Computed values

GeSi (Pmma, orthorhombic), -0.8% strain applied along the [001] axis by GW (G₀W₀@PBE) -> computed E_g (direct) 1.052 eV